Computed values

r²SCAN+rVV10 shifted to the HSE06 gap predicts that Sc2GeBr2 in R-3m, rhombohedral has a refractive index at 589 nm (across c) of 1.33 and a refractive index at 589 nm (along c) of 3.63.
r²SCAN+U shifted to the HSE06 gap predicts that CrCoKF6 in P-1, triclinic has a refractive index at 589 nm (at 60° from c) of 1.47, a refractive index at 589 nm (at 50° from c) of 1.49 and a refractive index at 589 nm (at 8° from a) of 1.49.
r²SCAN+rVV10 shifted to the HSE06 gap gives Cd3(TeO3)2Br2 in C2/m a refractive index at 589 nm (along b) of 2.03, a refractive index at 589 nm (nearly perpendicular to the ab plane) of 2.04 and a refractive index at 589 nm (at 5° from a) of 2.12.
r²SCAN+U shifted to the HSE06 gap predicts that CsBaCrF6 in Imma has a refractive index at 589 nm (along a) of 1.49, a refractive index at 589 nm (along b) of 1.51 and a refractive index at 589 nm (along c) of 1.51.
r²SCAN+rVV10 shifted to the HSE06 gap predicts that Na3CePr2S6 in C2/m has a refractive index at 589 nm (perpendicular to the ab plane) of 2.07, a refractive index at 589 nm (along a) of 2.19 and a refractive index at 589 nm (along b) of 2.19.
r²SCAN shifted to the HSE06 gap + spin-orbit coupling gives Na2BiAsO7C in P2_1/m, monoclinic a refractive index at 589 nm (along b) of 1.78, a refractive index at 589 nm (at 34° from a) of 1.79 and a refractive index at 589 nm (at 35° from c) of 1.83.
r²SCAN shifted to the HSE06 gap predicts that AgScSe2O8 in C2/m, monoclinic has a refractive index at 589 nm (along b) of 1.78, a refractive index at 589 nm (at 39° from a) of 1.80 and a refractive index at 589 nm (at 40° from c) of 1.83.
r²SCAN shifted to the HSE06 gap predicts that HfAg2S3 in C2/m, monoclinic has a refractive index at 589 nm (nearly perpendicular to the ab plane) of 3.19, a refractive index at 589 nm (along b) of 3.23 and a refractive index at 589 nm (at 9° from a) of 3.26.